DFT results

[HSE06 (VASP, on relaxed structures, cutoff ev: 600, fock grid: Normal, force limit: 0.015, mesh: 3)] Si hopping along O-Si⁴⁺-O at a Si(001)/SiO2 interface, model A (around 19: Si-O-Si 144° and 155°) at +0.7% strain: energy difference for the hop (final minus initial) = 1.19 eV